{"compound": "reaction Cu(hfac)(vtms)* → Cu(hfac)* + vtms* on Al-terminated θ-CuAl2(001) precovered with 15.9 Al per nm²", "system": "1.83 nm² cell, hfac: hexafluoroacetylacetonate, vtms: vinyltrimethylsilane, SiC5H12", "method": "RPBE//rev-vdW-DF2", "remark": "the surface itself rearranges; only an estimate, as no saddle converged; further bonds break past the saddle", "ETS relative to the gas-phase reactant [eV]": -0.35}
{"compound": "SnCl(OH)2⁺ + OH + 2e⁻ channel in electron ionization of gas-phase SnCl(OH)3", "method": "B2GP-PLYP-D3(BJ)//ωB97X-D3(BJ)", "remark": "not checked against measurements", "thermochemical onset at 0 K [eV]": 11.94}
{"compound": "interstitial H atom near the interface of a Si3N4 layer on Si(001)", "system": "1.3 Å into the amorphous Si3N4 from interface 2, bonded to 1 N at charge +1, bonded to 1 Si at charge -1", "method": "r2SCAN meta-GGA", "remark": "one site in one model; shallow levels aren't counted", "charge state stable for all Fermi levels in the Si band gap [e]": 1}
{"compound": "(114)[1-10] Σ9 symmetric tilt grain boundary in fcc silver", "method": "r2SCAN meta-GGA", "remark": "a lower structure may exist; may depend on the cell's size", "r_void,max (void center to nearest nucleus) [angstrom]": 2.18}
{"compound": "bare Mo(110)", "system": "reaction HfCp(NMe2)3 → C11H22HfN3* + H* (by C-H scission; HfCp(NMe2)3 = (cyclopentadienyl)tris(dimethylamido)hafnium), 1.12 nm² cell", "method": "optB88-vdW//r2SCAN+rVV10", "remark": "r2SCAN+rVV10 missed its lab check on barriers; crowded by its periodic images", "activation barrier from the adsorbed state [eV]": 0.45, "TS energy relative to separated reactants [eV]": -2.43}
{"compound": "gas-phase dissociation TiCpH → TiH + Cp", "method": "B2GP-PLYP-D3(BJ)//ωB97X-D3(BJ)", "remark": "not checked against measurements", "BDE(0 K) [eV]": 4.50}
{"compound": "removal of one sulfur atom from an isolated PtS2 molecule to leave PtS", "method": "CCSD(T)//ωB97X-D3(BJ)", "remark": "not checked against measurements", "BDE(0 K) [eV]": 3.46}
{"compound": "β-Ga2O3(010), hydroxylated, terminal OH 5.8 nm⁻², bridging OH 5.8 nm⁻²", "system": "reaction (O)2GaEt* + H2O → (O)2Ga(OH)* + C2H6 (co-reactant's ligand exchange; following O-H* + GaEt3 → O-GaEt2* + C2H6 and then O-H* + O-GaEt2* → (O)2GaEt* + C2H6; the grafted Ga is bonded to two O and two OH of the surface), 1.37 nm² cell", "method": "rev-vdW-DF2//r2SCAN+rVV10", "remark": "not checked against measurements", "adsorption energy before reaction (negative if bound) [eV]": -1.00, "reaction energy after desorption of the gaseous product, relative to the separated reactants [eV]": -0.40, "reaction energy from separated reactants to separated products, best site found [eV]": -0.74, "product-complex energy relative to the separated reactants (products adsorbed, not yet desorbed) [eV]": -0.70, "E_des (product) [eV]": 0.29}
{"compound": "CH3OH* → CH3O* + H* on Rh(111) precovered with 3.0 CH2CHCH2/nm²", "system": "1.01 nm² cell", "method": "harmonic transition-state theory on r2SCAN+rVV10//rev-vdW-DF2", "remark": "the same calculation in rev-vdW-DF2 missed its lab check on clean surfaces' barriers; the slab's lower magnetic state isn't used", "log10 k_fwd (s⁻¹) at 200 °C": 6.8, "log10 k_fwd (s⁻¹) at 300 °C": 7.6, "log10 k_fwd (s⁻¹) at 400 °C": 8.2, "log10 of the site-normalized backward rate constant in s⁻¹ at unit coverages, 300 °C": 5.5}
{"compound": "clean (100) surface of copper", "system": "surface Cu atom (bonded to 8 Cu, and to 2 O of the adsorbate; 0.1 Å above the adsorbate-free surface's top heavy atom; one of 2 alike) beside reacted O3 (split into O (on Cu) and O2 (on Cu)), coverage 0.99 per nm²", "method": "r2SCAN+rVV10", "remark": "other products may be lower", "minimum Cu–Cu bond length [angstrom]": 2.49, "max. Cu-Cu bond distance [angstrom]": 2.66, "smallest r(Cu–O) to the adsorbed species [angstrom]": 2.00, "longest surface–adsorbate Cu–O bond [angstrom]": 2.02}
{"compound": "sinoite (disilicon dinitride oxide)", "system": "silicon–nitrogen divacancy (V_Si–V_N), charge 0, spin 1/2, about C1 symmetry, nucleus: Si with 1 O at 1.63 Å and 3 N at 1.72 to 1.73 Å, 3.71 Å from the atom with the most spin", "method": "HSE06 hybrid DFT", "spin-up minus spin-down electron count in the atom's Voronoi cell [electrons]": 0.001}
{"compound": "a free-standing (100) film of 6 cation layers cut from monoclinic (P21/c) ZrO2", "system": "with 1 × (O added as a peroxide) on each face per 28 Å² cell", "method": "r2SCAN+rVV10", "remark": "not checked against measurements", "average bond length of 2-fold coordinated surface O [angstrom]": 1.96, "Bader partial charge averaged over surface oxygen atoms bridging 2 cations [e]": -1.19, "average bond length of 4-fold coordinated surface O [angstrom]": 2.24, "Bader partial charge averaged over surface oxygen atoms bridging 4 cations [e]": -1.37, "mean bond length of peroxide O bound to 2 cations (at the surface) [Å]": 2.19, "mean Bader charge of peroxide O bound to 2 cations (at the surface) [e]": -0.65}